At the DFT-PBE level, LiMg (P-3m1) ((2+2) SL) shows a V/N of 21.4 Å³/atom.

According to DFT-PBE, CdAlGaS4 (P2) ((2+2) SL) has a V/N of 23.4 Å³/atom.